DFT results

An ordered monolayer of the alkyne C10H18 (R-C≡CH → RCC* + ½ H2, R = octyl) on bare Cu(111) (5.21 molecules per nm², 2 per cell) was studied in BEEF-vdW on rev-vdW-DF2 geometries (remark: not checked against measurements), where its grafting energy per molecule from the vapour onto the ungrafted surface (favourable when negative) equals -0.64 eV and its work function of the bare surface equals 4.99 eV.
Within rev-vdW-DF2, an ordered monolayer of the thiol C12H26S (R-SH → RS* + ½ H2, R = dodecyl) on bare Rh(111) (4.02 molecules per nm², 1 per cell) (remark: not checked against measurements) is found to have a grafting energy per molecule from the vapour onto the ungrafted surface (favourable when negative) of -2.96 eV, an areal reaction energy ΔE/A (uncoated surface and gas as reference, ΔE < 0 favorable) of -11.9 eV/nm² and a work function of the bare surface of 5.47 eV.